At the r²SCAN level, wurtzite Al0.75Sc0.25N with 16.7% Gd on the cation sublattice (stress-free, one quasi-random Al28Sc12Gd8N48 cell) (remark: not checked against measurements) shows a lattice constant a of 3.356 Å and a lattice constant c of 5.121 Å.
At the GGA-PBEsol level, layered hexagonal (held flat) Al0.75Sc0.25N with Ga on 16.7% of the cation sites (clamped to the wurtzite phase's (0001) plane at -2% biaxial strain, one quasi-random Al28Sc12Ga8N48 cell) (remark: not checked against measurements) shows a lattice constant a of 3.168 Å and a lattice constant c of 4.667 Å.
At the r²SCAN+rVV10 level, perovskite LaLuO3 ((001) film at +2% biaxial strain, space group P21/m, pseudocubic axes a ≤ b) (remark: not checked against measurements) shows a lattice constant a of 4.233 Å, a lattice constant b of 4.233 Å, a lattice constant c of 4.088 Å, a volume per formula unit of 73.22 Å³, a mean bond angle at the anions that join octahedra of 142.8 degrees and a largest deviation of a cell angle from 90° of 1.8 degrees.
At the GGA-PBEsol level, Be-substituted rocksalt MgO (4 Be_Mg per 16-f.u. cell) (one quasi-random cell, (001) film at +2% biaxial strain, space group P1, pseudocubic axes a ≤ b) (remark: not checked against measurements) shows a lattice constant a of 4.246 Å, a lattice constant b of 4.252 Å, a lattice constant c of 4.137 Å, a volume per formula unit of 18.66 Å³ and a largest deviation of a cell angle from 90° of 1.5 degrees.